{"formula": "Ba2TiAs3", "sg": "Cmcm", "case": "(100) surface, ending in BaAs over TiAs", "xc": "r2SCAN+rVV10", "outward relaxation of surface Ba atoms relative to the slab center [Å]": -0.04, "outward relaxation of surface As atoms relative to the slab center [Å]": 0.01}
{"formula": "UV3O10", "sg": "P-1, no. 2", "case": "(100)-oriented surface, 2 O termination above O", "xc": "r2SCAN+U", "outward relaxation of surface O atoms relative to the slab center [Å]": -0.05}
{"formula": "huntite CaMg3(CO3)4", "case": "(01-12)-oriented surface, half a layer of O termination above MgC, half a layer of O and O", "xc": "r2SCAN meta-GGA", "outward relaxation of surface O atoms relative to the slab center [Å]": -0.28}
{"formula": "K2AuBi", "sg": "Cmcm, no. 63", "case": "(110)-oriented surface, K termination above Bi", "xc": "r2SCAN+rVV10", "outward relaxation of surface K atoms relative to the slab center [Å]": -0.47}
{"formula": "Na3Sr3GaP4", "sg": "P63mc, no. 186", "case": "(10-10)-oriented surface, Sr termination above 2 Na", "xc": "r2SCAN+rVV10", "outward relaxation of surface Sr atoms relative to the slab center [Å]": -0.13}
{"formula": "MnPtF6", "sg": "R-3, no. 148", "case": "(0001)-oriented surface, half a layer of Mn termination above 3 F", "xc": "r2SCAN+U", "outward relaxation of surface Mn atoms relative to the slab center [Å]": -1.87}
{"formula": "cubic BaZrO3", "case": "(110)-oriented surface, half a layer of O termination above BaZrO", "xc": "r2SCAN meta-GGA", "outward relaxation of surface O atoms relative to the slab center [Å]": -0.44}
{"formula": "Al2SiTe", "sg": "I-42d, no. 122", "case": "(101)-oriented surface, half a layer of Al termination above Te", "xc": "r2SCAN+rVV10", "outward relaxation of surface Al atoms relative to the slab center [Å]": -0.86}
{"formula": "CrAsS4", "sg": "C2/m", "case": "(31-3) surface, ending in S (out of CrAsS4) over CrAsS3 (out of CrAsS4) and CrAsS4", "xc": "r2SCAN+rVV10", "outward relaxation of surface S atoms relative to the slab center [Å]": -0.95}
{"formula": "BaMgSi", "sg": "Pnma", "case": "(101) surface, ending in Ba over BaSi", "xc": "r2SCAN meta-GGA", "outward relaxation of surface Ba atoms relative to the slab center [Å]": 0.16}
{"formula": "MgSn2O3", "sg": "Pnma, no. 62", "case": "(101)-oriented surface, Sn termination above O", "xc": "r2SCAN meta-GGA", "outward relaxation of surface Sn atoms relative to the slab center [Å]": 0.08}
{"formula": "LaAu2(SO4)4", "sg": "C2/m", "case": "(10-1) surface, ending in 2 O over 2 O, 2 O and 2 S", "xc": "r2SCAN meta-GGA", "outward relaxation of surface O atoms relative to the slab center [Å]": 0.25}
{"formula": "SrAuAl4Ge2", "sg": "R-3m, no. 166", "case": "(10-14)-oriented surface, Al termination above Al and Ge", "xc": "r2SCAN meta-GGA", "outward relaxation of surface Al atoms relative to the slab center [Å]": -0.28}
{"formula": "SrVN2", "sg": "P21/c, no. 14", "case": "(001)-oriented surface, Sr termination above N", "xc": "r2SCAN meta-GGA", "outward relaxation of surface Sr atoms relative to the slab center [Å]": -0.01}
{"formula": "YPO4", "sg": "P21/c, no. 14", "case": "(011)-oriented surface, O termination above O and YP", "xc": "r2SCAN meta-GGA", "outward relaxation of surface O atoms relative to the slab center [Å]": 0.01}
{"formula": "HgCd2Te2Se", "sg": "Cmc21", "case": "(100) surface, ending in Te over Cd", "xc": "r2SCAN+rVV10", "outward relaxation of surface Te atoms relative to the slab center [Å]": 0.24}
{"formula": "Ba12Ga3O4", "sg": "Im-3, no. 204", "case": "(100)-oriented surface, half a layer of O termination above 2 Ba", "xc": "r2SCAN+rVV10", "outward relaxation of surface O atoms relative to the slab center [Å]": -0.35}
{"formula": "CaCo2P2", "sg": "I4/mmm, no. 139", "case": "(101)-oriented surface, P termination above Co", "xc": "r2SCAN meta-GGA", "outward relaxation of surface P atoms relative to the slab center [Å]": 0.00}
{"formula": "LiSr2Fe2N3", "sg": "C2/c", "case": "(010) surface, ending in 2 Sr over N", "xc": "r2SCAN meta-GGA", "outward relaxation of surface Sr atoms relative to the slab center [Å]": -0.14}
{"formula": "LaZn2Al2", "sg": "I4/mmm, no. 139", "case": "(001)-oriented surface, half a layer of La termination above Zn", "xc": "r2SCAN meta-GGA", "outward relaxation of surface La atoms relative to the slab center [Å]": -0.29}
{"formula": "Ga2GeS", "sg": "I-42d, no. 122", "case": "(101)-oriented surface, half a layer of Ga termination above S, Ga and Ge", "xc": "r2SCAN meta-GGA", "outward relaxation of surface Ga atoms relative to the slab center [Å]": -0.47}
{"formula": "CaPd2As2", "sg": "I4/mmm, no. 139", "case": "(103)-oriented surface, Pd termination above As", "xc": "r2SCAN meta-GGA", "outward relaxation of surface Pd atoms relative to the slab center [Å]": -0.47}
{"formula": "V2C", "sg": "P-3m1, no. 164", "case": "(10-10)-oriented surface, V termination above C", "xc": "r2SCAN meta-GGA", "outward relaxation of surface V atoms relative to the slab center [Å]": -0.27}
{"formula": "Ta11Ru", "sg": "Immm, no. 71", "case": "(011)-oriented surface, half a layer of Ru termination above Ta", "xc": "r2SCAN meta-GGA", "outward relaxation of surface Ru atoms relative to the slab center [Å]": -0.34}
{"formula": "ordered Ba0.5Ca0.5O", "sg": "Pnma, no. 62", "case": "(001)-oriented surface, O termination above Ca", "xc": "r2SCAN meta-GGA", "outward relaxation of surface O atoms relative to the slab center [Å]": -0.45}
{"formula": "Ag3PO4", "sg": "P-43n, no. 218", "case": "(100)-oriented surface, half a layer of Ag termination above 2 O", "xc": "r2SCAN meta-GGA", "outward relaxation of surface Ag atoms relative to the slab center [Å]": -0.41}
{"formula": "Co2VSn", "sg": "Fm-3m, no. 225", "case": "(100)-oriented surface, half a layer of Co termination above VSn", "xc": "r2SCAN meta-GGA", "outward relaxation of surface Co atoms relative to the slab center [Å]": -0.36}
{"formula": "CoSO4", "sg": "Pnma", "case": "(110) surface, ending in O over O", "xc": "r2SCAN+U", "outward relaxation of surface O atoms relative to the slab center [Å]": 0.06}
{"formula": "orthorhombic perovskite NdTiO3", "case": "(010)-oriented surface, half a layer of NdO termination above O", "xc": "r2SCAN+U", "outward relaxation of surface Nd atoms relative to the slab center [Å]": -0.30, "outward relaxation of surface O atoms relative to the slab center [Å]": -0.12}
{"formula": "Ba2PtHfO6", "sg": "Fm-3m, no. 225", "case": "(111)-oriented surface, half a layer of Pt termination above BaO3", "xc": "r2SCAN meta-GGA", "outward relaxation of surface Pt atoms relative to the slab center [Å]": -0.66}
{"formula": "LaSe2", "sg": "P4/nmm, no. 129", "case": "(100)-oriented surface, half a layer of LaSe2 termination above LaSe2", "xc": "r2SCAN+rVV10", "outward relaxation of surface La atoms relative to the slab center [Å]": -0.28}
{"formula": "monoclinic Na2CO3", "case": "(001)-oriented surface, half a layer of Na termination above 2 O", "xc": "r2SCAN meta-GGA", "outward relaxation of surface Na atoms relative to the slab center [Å]": 0.05}